Calculated properties

a collision-limit estimate on ωB97M(2)//PBE0-D3(BJ) run on gas-phase reaction Si(SiH3)F3 → SiF3 + SiH3 (remark: not checked against measurements) finished: common logarithm of an upper bound on the high-pressure-limit rate constant in s⁻¹ at 200 °C = -19.8, common logarithm of an upper bound on the high-pressure-limit rate constant in s⁻¹ at 300 °C = -13.1, common logarithm of an upper bound on the high-pressure-limit rate constant in s⁻¹ at 400 °C = -8.5
a collision-limit estimate on CCSD(T)//PBE0-D3(BJ) run on gas-phase reaction Mo(cod)(CO)4 → Mo(CO)4 + cod, cod: 1,5-cyclooctadiene (remark: not checked against measurements) finished: common logarithm of an upper bound on the high-pressure-limit rate constant in s⁻¹ at 200 °C = -6.0, common logarithm of an upper bound on the high-pressure-limit rate constant in s⁻¹ at 300 °C = -1.4, common logarithm of an upper bound on the high-pressure-limit rate constant in s⁻¹ at 400 °C = 1.8
a collision-limit estimate on ωB97M(2)//PBE0-D3(BJ) run on gas-phase reaction [Ca(Me-amd)2]2 → 2 Ca(Me-amd)2, Me-amd: N,N'-dimethylacetamidinato (remark: not checked against measurements) finished: common logarithm of an upper bound on the high-pressure-limit rate constant in s⁻¹ at 200 °C = -0.7, common logarithm of an upper bound on the high-pressure-limit rate constant in s⁻¹ at 300 °C = 2.8, common logarithm of an upper bound on the high-pressure-limit rate constant in s⁻¹ at 400 °C = 5.3
a collision-limit estimate on CCSD(T)//PBE0-D3(BJ) run on gas-phase reaction HfCl3(NEt2) → HfCl2(NEt2) + Cl (remark: not checked against measurements) finished: common logarithm of an upper bound on the high-pressure-limit rate constant in s⁻¹ at 200 °C = -39.3, common logarithm of an upper bound on the high-pressure-limit rate constant in s⁻¹ at 300 °C = -29.5, common logarithm of an upper bound on the high-pressure-limit rate constant in s⁻¹ at 400 °C = -22.5
a collision-limit estimate on PBE0-D3(BJ) run on gas-phase reaction Rh(MeCp)(C4H6) → Rh(C4H6) + MeCp, C4H6: butadiene (remark: not checked against measurements) finished: common logarithm of an upper bound on the high-pressure-limit rate constant in s⁻¹ at 200 °C = -25.0, common logarithm of an upper bound on the high-pressure-limit rate constant in s⁻¹ at 300 °C = -16.9, common logarithm of an upper bound on the high-pressure-limit rate constant in s⁻¹ at 400 °C = -11.3
a collision-limit estimate on r2SCAN-D4//PBE0-D3(BJ) run on gas-phase reaction GeCl3(OSiH3) → GeCl3 + OSiH3 (remark: not checked against measurements) finished: common logarithm of an upper bound on the high-pressure-limit rate constant in s⁻¹ at 200 °C = -25.0, common logarithm of an upper bound on the high-pressure-limit rate constant in s⁻¹ at 300 °C = -17.4, common logarithm of an upper bound on the high-pressure-limit rate constant in s⁻¹ at 400 °C = -12.1
a collision-limit estimate on ωB97M-V//PBE0-D3(BJ) run on the gas-phase reaction SeCl(NHtBu) → SeCl + NHtBu (remark: not checked against measurements) finished: common logarithm of an upper bound on the high-pressure-limit rate constant in s⁻¹ at 200 °C = -8.5, common logarithm of an upper bound on the high-pressure-limit rate constant in s⁻¹ at 300 °C = -3.8, common logarithm of an upper bound on the high-pressure-limit rate constant in s⁻¹ at 400 °C = -0.4
a collision-limit estimate on PBE0-D3(BJ) run on gas-phase reaction Cr(acnac)3 → Cr(acnac)2 + acnac, acnac: 4-methylamino-3-penten-2-onato (remark: not checked against measurements) finished: common logarithm of an upper bound on the high-pressure-limit rate constant in s⁻¹ at 200 °C = -9.3, common logarithm of an upper bound on the high-pressure-limit rate constant in s⁻¹ at 300 °C = -3.8, common logarithm of an upper bound on the high-pressure-limit rate constant in s⁻¹ at 400 °C = 0.0
a collision-limit estimate on CCSD(T)//PBE0-D3(BJ) run on gas-phase reaction Ga(NMe2)2(OH) → Ga(NMe2)2 + OH (remark: not checked against measurements) finished: common logarithm of an upper bound on the high-pressure-limit rate constant in s⁻¹ at 200 °C = -31.0, common logarithm of an upper bound on the high-pressure-limit rate constant in s⁻¹ at 300 °C = -22.5, common logarithm of an upper bound on the high-pressure-limit rate constant in s⁻¹ at 400 °C = -16.5
a collision-limit estimate on ωB97M(2)//PBE0-D3(BJ) run on the gas-phase reaction In(tBu)Cl2 → InCl2 + tBu (remark: not checked against measurements) finished: common logarithm of an upper bound on the high-pressure-limit rate constant in s⁻¹ at 200 °C = -5.7, common logarithm of an upper bound on the high-pressure-limit rate constant in s⁻¹ at 300 °C = -1.3, common logarithm of an upper bound on the high-pressure-limit rate constant in s⁻¹ at 400 °C = 1.8
a collision-limit estimate on ωB97M(2)//PBE0-D3(BJ) run on gas-phase reaction GaMe2(StBu) → GaMe2 + StBu (remark: not checked against measurements) finished: common logarithm of an upper bound on the high-pressure-limit rate constant in s⁻¹ at 200 °C = -20.0, common logarithm of an upper bound on the high-pressure-limit rate constant in s⁻¹ at 300 °C = -13.2, common logarithm of an upper bound on the high-pressure-limit rate constant in s⁻¹ at 400 °C = -8.4
a collision-limit estimate on ωB97M-V//PBE0-D3(BJ) run on the gas-phase reaction InCl3(PH3) → InCl3 + PH3 (remark: not checked against measurements) finished: common logarithm of an upper bound on the high-pressure-limit rate constant in s⁻¹ at 200 °C = 9.7, common logarithm of an upper bound on the high-pressure-limit rate constant in s⁻¹ at 300 °C = 10.9, common logarithm of an upper bound on the high-pressure-limit rate constant in s⁻¹ at 400 °C = 11.8
a collision-limit estimate on PBE0-D3(BJ) run on gas-phase reaction [GaCl2(NH2)]2 → 2 GaCl2(NH2) (remark: not checked against measurements) finished: common logarithm of an upper bound on the high-pressure-limit rate constant in s⁻¹ at 200 °C = -4.3, common logarithm of an upper bound on the high-pressure-limit rate constant in s⁻¹ at 300 °C = 0.1, common logarithm of an upper bound on the high-pressure-limit rate constant in s⁻¹ at 400 °C = 3.3
a collision-limit estimate on CCSD(T)//PBE0-D3(BJ) run on gas-phase reaction Ir(allyl)(C2H4)2 → Ir(allyl)(C2H4) + C2H4 (remark: not checked against measurements) finished: common logarithm of an upper bound on the high-pressure-limit rate constant in s⁻¹ at 200 °C = 2.2, common logarithm of an upper bound on the high-pressure-limit rate constant in s⁻¹ at 300 °C = 5.1, common logarithm of an upper bound on the high-pressure-limit rate constant in s⁻¹ at 400 °C = 7.1
a collision-limit estimate on ωB97M-V//PBE0-D3(BJ) run on the gas-phase reaction La(C5Me5)3 → La(C5Me5)2 + C5Me5 (remark: not checked against measurements; the functionals disagree widely) finished: common logarithm of an upper bound on the high-pressure-limit rate constant in s⁻¹ at 200 °C = -10.8, common logarithm of an upper bound on the high-pressure-limit rate constant in s⁻¹ at 300 °C = -4.8, common logarithm of an upper bound on the high-pressure-limit rate constant in s⁻¹ at 400 °C = -0.6
a collision-limit estimate on PBE0-D3(BJ) run on the gas-phase reaction TaCl2(OiPr)3 → TaCl2(OiPr)2 + OiPr (remark: not checked against measurements) finished: common logarithm of an upper bound on the high-pressure-limit rate constant in s⁻¹ at 200 °C = -25.1, common logarithm of an upper bound on the high-pressure-limit rate constant in s⁻¹ at 300 °C = -17.1, common logarithm of an upper bound on the high-pressure-limit rate constant in s⁻¹ at 400 °C = -11.4